DFT results

Compound & Space group & Case & Functional & Remark & Result \\
\hline
wurtzite AlN & P63mc & interstitial Li, charge +1, no free-carrier scattering, 1e20 defects/cm³ & r²SCAN + T-matrix and Boltzmann transport & this method missed its lab check on dopants that give free carriers; the defect's scattering is probably a little low & ⟨τ_ph-def⁻¹⟩ at 2 THz (IFC perturbation only) 0.092 ns⁻¹; ⟨τ_ph-def⁻¹⟩ at 3 THz (IFC perturbation only) 0.49 ns⁻¹; ⟨τ_ph-def⁻¹⟩ at 4 THz (IFC perturbation only) 1.6 ns⁻¹; ⟨τ_ph-def⁻¹⟩ at 6 THz (IFC perturbation only) 9.9 ns⁻¹; ⟨τ_ph-def⁻¹⟩ at 8 THz (IFC perturbation only) 61 ns⁻¹; ⟨τ_ph-def⁻¹⟩ at 12 THz (IFC perturbation only) 61 ns⁻¹ \\
zinc-blende GeSi & F-43m & Au on Ge's site, ordered model, charge -1, no free-carrier scattering, 1e20 defects/cm³ & HSE06 (partly with r²SCAN force constants) + T-matrix and Boltzmann transport & the same calculation in r2SCAN missed its lab check on dopants that give free carriers; rough, as its electronic state depends on the k-points; the real, disordered material conducts heat much less well; the force constants are rough & ⟨τ_ph-def⁻¹⟩ at 0.5 THz (IFC perturbation only) 0.18 ns⁻¹; ⟨τ_ph-def⁻¹⟩ at 1 THz (IFC perturbation only) 4.3 ns⁻¹; ⟨τ_ph-def⁻¹⟩ at 1.5 THz (IFC perturbation only) 63 ns⁻¹; ⟨τ_ph-def⁻¹⟩ at 2 THz (IFC perturbation only) 200 ns⁻¹; ⟨τ_ph-def⁻¹⟩ at 3 THz (IFC perturbation only) 83 ns⁻¹; ⟨τ_ph-def⁻¹⟩ at 4 THz (IFC perturbation only) 63 ns⁻¹ \\